{"compound": "Hf(NH2)F2* → Hf(NH2)F* + F* on Hf/N-terminated HfN(100)", "method": "RPBE//rev-vdW-DF2", "activation energy from the adsorbed reactant [eV]": 1.07}
{"compound": "reaction ScCp3* → Sc(cyclo[CCHCHCHCH])Cp2* + H* on Al/Sc-terminated Al3Sc(111) precovered with 6.9 H per nm²", "system": "surface cell area 2.03 nm²", "method": "optB88-vdW//rev-vdW-DF2", "remark": "the same calculation in rev-vdW-DF2 missed its lab check on clean surfaces' barriers; the surface itself rearranges; the search may have missed a lower arrangement of the layer; only an estimate, as no saddle converged", "activation energy from the adsorbed reactant [eV]": 0.60, "change in transition-state energy from the clean surface, with both energies relative to the gas [eV]": -0.01}
{"compound": "the reaction CH3OH* → CH3* + OH* on Mo(110) precovered with 8.9 Cl per nm²", "system": "1.12 nm² cell", "method": "rev-vdW-DF2", "remark": "this method missed its lab check on clean surfaces' barriers; the layer rearranges into a higher form than its reference, and a lower one may exist", "activation energy from the adsorbed reactant [eV]": 1.60, "Ea,rev (from separately adsorbed products) [eV]": 1.94, "energy of the activated complex relative to the reactant in the gas phase [eV]": 1.40}
{"compound": "splitting of surface-bound SiH3CH3 into adsorbed SiH2CH3 and one hydrogen adatom on the silicon-terminated (110) face of Mo3Si precovered with 8.9 chlorine atoms per square nanometer", "system": "surface cell area 1.35 nm²", "method": "RPBE//rev-vdW-DF2", "remark": "the layer rearranges into a higher form than its reference, and a lower one may exist; only an estimate, as no saddle converged", "activation energy from the adsorbed reactant [eV]": 2.01, "Ea,rev (from separately adsorbed products) [eV]": 0.39, "energy of the activated complex relative to the reactant in the gas phase [eV]": 2.07}
{"compound": "the reaction TaH(NH2)Cp2* → TaHCp2* + NH2* on N-terminated ε-TaN(10-11)", "method": "r2SCAN+rVV10//rev-vdW-DF2", "remark": "the same calculation in rev-vdW-DF2 missed its lab check; an adsorbate's ring lies on the surface, and has nearly left its metal", "activation energy from the adsorbed reactant [eV]": 1.19}
{"compound": "the reaction SiH2I2* → SiHI2* + H* on Si-terminated CoSi2(111) precovered with 0.7 iPr-dad per nm²", "system": "1.49 nm² cell, iPr-dad: 1,4-diisopropyl-1,4-diazabutadiene", "method": "rev-vdW-DF2", "remark": "this method missed its lab check on clean surfaces' barriers; the saddle is mainly another motion than the bond's breaking", "activation energy from the adsorbed reactant [eV]": 0.35, "Ea,rev (from separately adsorbed products) [eV]": 1.66, "energy of the activated complex relative to the reactant in the gas phase [eV]": -0.31}
{"compound": "reaction MoHCp2* → MoH(Cp)* + (Cp)* on Si-terminated Mo5Si3(110)", "method": "rev-vdW-DF2", "remark": "this method missed its lab check; the barrier may be far too high, as the path may not begin at the reactant's lowest pose", "activation energy from the adsorbed reactant [eV]": 0.49}
{"compound": "PH2_ads → PH_ads + H_ads on aluminum-terminated Ni2Al3(10-11)", "method": "RPBE//rev-vdW-DF2", "activation energy from the adsorbed reactant [eV]": 0.89}
{"compound": "decomposition of surface-bound CH3CH2OH to surface-bound CH2CH2OH and H on Ru(0001) with 2.9 coadsorbed PF3 per nm²", "system": "surface cell area 1.02 nm²", "method": "optB88-vdW//rev-vdW-DF2", "remark": "the same calculation in rev-vdW-DF2 missed its lab check on clean surfaces' barriers", "activation energy from the adsorbed reactant [eV]": 0.73, "Ea,rev (from separately adsorbed products) [eV]": 0.75, "change in transition-state energy from the clean surface, with both energies relative to the gas [eV]": -0.22}
{"compound": "reaction Ni(dmap)* → Ni(CH3N(CH3)CH2C(CH3)O)* + H* on Al-terminated NiAl(100)", "system": "dmap: 1-dimethylamino-2-propoxide", "method": "r2SCAN+rVV10//rev-vdW-DF2", "remark": "the same calculation in rev-vdW-DF2 missed its lab check; the barrier may be too low, as DFT didn't follow the whole path", "activation energy from the adsorbed reactant [eV]": 1.43}
{"compound": "reaction Al(CH3)2Cl* → Al(CH3)Cl* + CH3* on Al-terminated γ-TiAl(110) precovered with 17.5 Al per nm²", "system": "surface cell area 1.37 nm²", "method": "rev-vdW-DF2", "remark": "this method missed its lab check on clean surfaces' barriers; an adsorbed state may be short-lived; the barrier may be too high, as the path starts above the reactants' lowest state", "activation energy from the adsorbed reactant [eV]": 0.52}
{"compound": "reaction Si2H6* → 2 SiH3* on Ru/Si-terminated CsCl-type RuSi(110) precovered with 6.2 CO per nm²", "system": "surface cell area 0.97 nm²", "method": "rev-vdW-DF2", "remark": "this method missed its lab check on clean surfaces' barriers; an adsorbate has partly split; an adsorbed state may be short-lived; it may split as it lands", "activation energy from the adsorbed reactant [eV]": 0.65}
{"compound": "the reaction CH2CH(O)CCH* → CHCCH(CH)O* + H* on Ir(100)", "method": "optB88-vdW//rev-vdW-DF2", "remark": "the same calculation in rev-vdW-DF2 missed its lab check", "activation energy from the adsorbed reactant [eV]": 0.53}
{"compound": "the reaction CF3C(O)CC(CF)O* → CF3C(O)CCO* + CF* on Rh(100)", "method": "RPBE//rev-vdW-DF2", "activation energy from the adsorbed reactant [eV]": 0.86}
{"compound": "Ti(CH3)Cl3* dissociation to Ti(CH3)Cl2* and Cl* on CH3-precovered (8.8 nm⁻²), Si-terminated C54-TiSi2(111)", "system": "surface cell area 1.36 nm²", "method": "optB88-vdW//rev-vdW-DF2", "remark": "the same calculation in rev-vdW-DF2 missed its lab check on clean surfaces' barriers; the surface itself rearranges; an adsorbed state may be short-lived; it may split as it lands; the barrier may be too high, as the path starts above the reactants' lowest state; the layer rearranges into a higher form than its reference, and a lower one may exist; may include a further rebuilding of the surface", "activation energy from the adsorbed reactant [eV]": 2.16}
{"compound": "CH2C(CH)O* → CH2C(C)O* + H* on Al/Cu-terminated η2-CuAl(001) (axes b < c < a)", "method": "optB88-vdW//rev-vdW-DF2", "remark": "the same calculation in rev-vdW-DF2 missed its lab check", "activation energy from the adsorbed reactant [eV]": 1.49}
{"compound": "reaction AlH3(N(CH3)3)* → AlH2(N(CH3)3)* + H* on Al-terminated RuAl(100) precovered with 7.4 CO per nm²", "system": "surface cell area 1.07 nm²", "method": "optB88-vdW//rev-vdW-DF2", "remark": "the same calculation in rev-vdW-DF2 missed its lab check on clean surfaces' barriers", "activation energy from the adsorbed reactant [eV]": 1.17, "energy of the activated complex relative to the reactant in the gas phase [eV]": -1.38, "change in transition-state energy from the clean surface, with both energies relative to the gas [eV]": -0.17}
{"compound": "reaction Pt(CH3)2(CO)2* → Pt(CH3)2(CO)* + CO* on Si-terminated PtSi(011) (axes b < a < c) precovered with 15.8 Si per nm²", "system": "surface cell area 1.58 nm²", "method": "RPBE//rev-vdW-DF2", "remark": "the surface itself rearranges; the search may have missed a lower arrangement of the layer", "activation energy from the adsorbed reactant [eV]": 0.59, "energy of the activated complex relative to the reactant in the gas phase [eV]": 0.61, "change in transition-state energy from the clean surface, with both energies relative to the gas [eV]": 0.19}
{"compound": "elementary step Si2H6* → SiH3SiH2* + H* on CoSi(100) (Co/Si termination) precovered with 1.9 cyclopentadienyl (Cp) per nm²", "system": "surface cell area 1.56 nm²", "method": "RPBE//rev-vdW-DF2", "remark": "it may split as it lands", "activation energy from the adsorbed reactant [eV]": 0.23}
{"compound": "hydrogen transfer from cyclo[CH(SiH3)CHCHCHCH]* to the Si-terminated ZrSi2(021) surface (axes c < a < b), giving cyclo[CH(SiH2)CHCHCHCH]* + H*", "method": "r2SCAN+rVV10//rev-vdW-DF2", "remark": "the same calculation in rev-vdW-DF2 missed its lab check; the barrier may be too low, as DFT didn't follow the whole path", "activation energy from the adsorbed reactant [eV]": 0.62, "energy of the activated complex relative to the reactant in the gas phase [eV]": -0.92}
{"compound": "NH* dissociation to H* and N* on the Pt(111) surface", "method": "r2SCAN+rVV10//rev-vdW-DF2", "remark": "the same calculation in rev-vdW-DF2 missed its lab check", "activation energy from the adsorbed reactant [eV]": 1.35}
{"compound": "reaction Ni(iPr-amd)2* → Ni(iPr-amd)* + iPr-amd* on Ni/Si-terminated NiSi(010) (axes b < a < c)", "system": "iPr-amd: N,N'-diisopropylacetamidinate", "method": "optB88-vdW//rev-vdW-DF2", "remark": "the same calculation in rev-vdW-DF2 missed its lab check; the surface itself rearranges", "activation energy from the adsorbed reactant [eV]": 0.29}
{"compound": "SiH3Cl* → SiH3* + Cl* on the Si-terminated tetragonal MoSi2(112) surface with 2.4 (CH3)3CN/nm² preadsorbed", "system": "surface cell area 1.65 nm²", "method": "r2SCAN+rVV10//rev-vdW-DF2", "remark": "the same calculation in rev-vdW-DF2 missed its lab check on clean surfaces' barriers; the barrier may be too low, as DFT didn't follow the whole path", "activation energy from the adsorbed reactant [eV]": 1.33, "Ea,rev (from separately adsorbed products) [eV]": 2.30, "energy of the activated complex relative to the reactant in the gas phase [eV]": 0.98}
{"compound": "reaction cyclo[C(CH3)(NCH3)N(CH3)SiH]* → SiHN(C(CH3)(NCH3))(CH3)* on Ni(111)", "method": "optB88-vdW//rev-vdW-DF2", "remark": "the same calculation in rev-vdW-DF2 missed its lab check", "activation energy from the adsorbed reactant [eV]": 0.24}
{"compound": "the reaction Al(CH3)2BrCl* → Al(CH3)BrCl* + CH3* on Al-terminated D023-ZrAl3(110)", "method": "rev-vdW-DF2", "remark": "this method missed its lab check", "activation energy from the adsorbed reactant [eV]": 1.10}
{"compound": "TiCl4(ads) → TiCl3(ads) + Cl(ads) on Al-terminated Al3Ti(110), CH3CH(CH2)CH3-precovered at 3.6 nm⁻²", "system": "surface cell area 1.4 nm²", "method": "RPBE//rev-vdW-DF2", "remark": "the layer rearranges into a higher form than its reference, and a lower one may exist; getting through the layer probably has a higher barrier; the reactant is unbound in this method, so this means little", "activation energy from the adsorbed reactant [eV]": 2.44}
{"compound": "CH3NCCH(ads) → CH3N(ads) + CHC(ads) on ScSi(010) (Sc/Si termination, cell axes c < a < b)", "method": "RPBE//rev-vdW-DF2", "activation energy from the adsorbed reactant [eV]": 1.49}
{"compound": "formation of MoNBr2* and Br* from MoNBr3* on the Mo/N-terminated β-Mo2N(001) slab", "method": "optB88-vdW//rev-vdW-DF2", "remark": "the same calculation in rev-vdW-DF2 missed its lab check", "activation energy from the adsorbed reactant [eV]": 0.04}
{"compound": "SiH3Cl* dissociation into SiH2Cl* and H* on the Si-terminated (112) surface of tetragonal WSi2 with 6.4 preadsorbed Br atoms per nm²", "system": "surface cell area 1.24 nm²", "method": "r2SCAN+rVV10//rev-vdW-DF2", "remark": "the same calculation in rev-vdW-DF2 missed its lab check on clean surfaces' barriers; the surface itself rearranges; the layer has a lower arrangement that the search missed; the layer rearranges into a higher form than its reference, and a lower one may exist", "activation energy from the adsorbed reactant [eV]": 1.22}
{"compound": "the reaction Ti(N(CH3)2)2* → Ti(CH3NCH2)(N(CH3)2)* + H* on Si/Ti-terminated Ti5Si3(0001)", "method": "r2SCAN+rVV10//rev-vdW-DF2", "remark": "the same calculation in rev-vdW-DF2 missed its lab check; run without spin, with rev-vdW-DF2's change with spin added; the program warned about an electronic state", "activation energy from the adsorbed reactant [eV]": 0.04}
{"compound": "reaction Cu(hfac)(cod)* → Cu(hfac)* + cod* on Al-terminated θ-CuAl2(001) precovered with 1.6 CH3CH(CH2)CH3 per nm²", "system": "1.83 nm² cell, cod: 1,5-cyclooctadiene, hfac: hexafluoroacetylacetonate", "method": "optB88-vdW//rev-vdW-DF2", "remark": "the same calculation in rev-vdW-DF2 missed its lab check on clean surfaces' barriers; the surface itself rearranges; an adsorbed state may be short-lived; it may split as it lands; the layer has a lower arrangement that the search missed; the saddle has no imaginary mode on a rigid slab; the layer rearranges into a lower form than its reference; further bonds break past the saddle", "activation energy from the adsorbed reactant [eV]": 1.07}